Compound, Space group, System, Functional, Remark, Work function φ [eV]
Ru4Co, R-3m, "(10-11) surface, 9.1 Å film", DFT (r2SCAN), doubtful, 4.45
Hf2FeIn(110) surface, P4/mmm, slab thickness = 8.6 Å, mBEEF, -, 4.26
WRuNi2, I4/mmm, "(100) surface, 7.3 Å film", WC, -, 4.38
Nb5S2(110) surface, I4/mmm, slab thickness = 9.5 Å, SCAN+rVV10, -, 4.18